Calculated properties

At the r²SCAN level, Yb3Pd4Ge4 (Immm) shows a density of 10.1 g/cm³.
According to r²SCAN, Sr3BO5 (I4/mcm, No. 140) has a density of 4.96 g/cm³.